Within r²SCAN+rVV10, KNaThP2 (space group P-3m1) is found to have an atomic volume of 27.6 Å³ per atom.